DFT results

With r2SCAN+rVV10, we obtain for PdCrO4 (110) (space group I41md) (film 6.7 angstroms in thickness) (remark: doubtful: it includes the strain energy of another functional's geometry) a specific surface energy of 1.2 J/m2.
Calculations on BaAg4Sb2 (100) (space group P42/mnm) (film 12.7 angstroms in thickness) with vdW-DF2 (remark: doubtful: it includes the strain energy of another functional's geometry) yield a specific surface energy of 0.6 J/m2.
With HISS, we obtain for Y6AlTe2 (10-10) (space group P-62m) (film 21.3 angstroms in thickness) (remark: doubtful: it includes the strain energy of another functional's geometry) a specific surface energy of 0.6 J/m2.
With DFT (LDA), we obtain for CoGa2Al6 (001) (space group Immm) (film 6.2 angstroms in thickness) (remark: doubtful: it includes the strain energy of another functional's geometry) a specific surface energy of 1.1 J/m2.
With PET-MAD-S 1.6 (machine-learned potential), we obtain for the (010) surface of La2RhSn4 (space group Amm2) (11.5 Å film) (remark: doubtful: the cell's symmetry or starting geometry may have kept it from a lower structure) a specific surface energy of 1.0 J/m2.
With DFT (PBEsol), we obtain for W2Fe3Si (10-10) (space group P63/mmc) (film 4.1 angstroms in thickness) a specific surface energy of 3.6 J/m2.
Calculations on Hf4TiN4 (001) (space group I4/m) (film 9.0 angstroms in thickness) with DFT (r2SCAN) yield a specific surface energy of 1.7 J/m2.
With hybrid DFT (HSE06), we obtain for La2CoAg (010) (space group P21/m) (film 6.7 angstroms in thickness) (remark: doubtful: it includes the strain energy of another functional's geometry) a specific surface energy of 0.6 J/m2.
With DFT (r2SCAN), we obtain for ZrNbRuC (11-20) (space group P-6m2) (film 6.2 angstroms in thickness) a specific surface energy of 2.2 J/m2.
Calculations on HfCo2Al5 (100) (space group I4/mmm) (film 9.8 angstroms in thickness) with hybrid DFT (HSE06) (remark: doubtful: it includes the strain energy of another functional's geometry) yield a specific surface energy of 2.3 J/m2.
Calculations on NaPdO6I (11-20) (space group P312) (film 7.7 angstroms in thickness) with PET-OMat-S (machine-learned potential) yield a specific surface energy of 1.1 J/m2.
With DFT (PBEsol), we obtain for the (010) surface of Ti2ZnGe3 (space group Amm2) (9.1 Å film) a specific surface energy of 2.0 J/m2.